formula & symmetry & measured & method & remark & result \\
\hline
CuSnSb & P3m1 & - & r²SCAN+rVV10 & doubtful & shear modulus (Hill average) 15.30 GPa; Young's modulus (Hill average) 40.31 GPa; Poisson's ratio (Hill average) 0.317; longitudinal speed of sound in a polycrystal 2.775 km/s; transverse speed of sound in a polycrystal 1.436 km/s; elastic Debye temperature 169.1 K \\
InGa$_3$Al$_2$P$_6$ & C2 & - & MACE-MPA-0 (machine-learned potential) & - & shear modulus (Hill average) 41.32 GPa; Young's modulus (Hill average) 106.4 GPa; Poisson's ratio (Hill average) 0.288; Vickers hardness (empirical estimate) 6.239 GPa; longitudinal speed of sound in a polycrystal 6.220 km/s; transverse speed of sound in a polycrystal 3.397 km/s \\
ordered Ba$_{0.75}$Sr$_{0.25}$Po & Pm$\bar{3}$m & - & PET-MAD-S 1.6 (machine-learned potential) & - & shear modulus (Hill average) 16.70 GPa; Young's modulus (Hill average) 42.37 GPa; highest zone-centre vibration of the computed cell 99.52 cm⁻¹; energy of mixing from BaPo and SrPo in the Fm-3m structure 18.38 meV/atom; Poisson's ratio (Hill average) 0.269; longitudinal speed of sound in a polycrystal 2.905 km/s \\
ordered Ta$_{0.5}$Nb$_{0.5}$Ni$_5$ & P$\bar{1}$ & - & PET-OMat-S (machine-learned potential) & - & shear modulus (Hill average) 80.12 GPa; Young's modulus (Hill average) 212.1 GPa; highest zone-centre vibration of the computed cell 267.0 cm⁻¹; energy of mixing from TaNi5 and NbNi5 in the C2/m structure 0.058 meV/atom; Poisson's ratio (Hill average) 0.324; longitudinal speed of sound in a polycrystal 5.527 km/s \\
corundum-type Ti$_2$O$_3$ & R$\bar{3}$c & shear modulus 93.92 GPa (α-Al2O3 type, 300 K, Hill average of single-crystal constants, ultrasonic pulse) & MACE-MPA-0 (machine-learned potential) & - & shear modulus (Hill average) 48.75 GPa; Young's modulus (Hill average) 135.7 GPa; elastic constant C11 265.7 GPa; elastic constant C12 181.4 GPa; elastic constant C13 178.6 GPa; elastic constant C33 268.3 GPa \\
NbMo$_2$C$_3$ & P$\bar{6}$2c & - & SevenNet-l3i5 (machine-learned potential) & - & shear modulus (Hill average) 153.4 GPa; Young's modulus (Hill average) 391.8 GPa; highest zone-centre vibration of the computed cell 668.2 cm⁻¹; energy of mixing from MoC and NbC in the P-6m2 structure 16.13 meV/atom; Poisson's ratio (Hill average) 0.277; longitudinal speed of sound in a polycrystal 7.786 km/s \\
TaMnCoGa & F$\bar{4}$3m & - & r2SCAN meta-GGA & - & shear modulus (Hill average) 132.3 GPa; Young's modulus (Hill average) 333.9 GPa; elastic constant C11 389.9 GPa; elastic constant C12 155.3 GPa; elastic constant C44 143.4 GPa; Poisson's ratio (Hill average) 0.262 \\
WNiAl & Cmmm & - & PET-OMat-S (machine-learned potential) & doubtful: it relaxed to a cell whose proportions differ from the given one's by over 8% & shear modulus (Hill average) 65.42 GPa; Young's modulus (Hill average) 176.7 GPa; Poisson's ratio (Hill average) 0.350; longitudinal speed of sound in a polycrystal 5.119 km/s; transverse speed of sound in a polycrystal 2.458 km/s; elastic Debye temperature 343.2 K \\